[GGA-PBE] rhombohedral SnPbP2 (R3m): volume = 32.9 A^3/atom